zirconium at the coincidence-lattice interface of iridium (111) with the (0001) face of β-phase Si3N4, most stable site, one solute atom per 1.60 nm², matched at 25:3 surface cells, rotated by 30°, Si3N4 strained by 3.2% and 3.2% / r2SCAN meta-GGA (remark: an idealized interface, with no sites tried inside the Si3N4) / r_min(Zr–N) measured from the solute: 2.18 Å / r_min(Zr–Ir) measured from the solute: 2.51 Å / r_min(Zr–Si) measured from the solute: 2.98 Å / atoms-in-molecules (AIM) charge of the Zr solute atom: 2.12 e / Voronoi atomic volume of segregated Zr: 14.5 Å3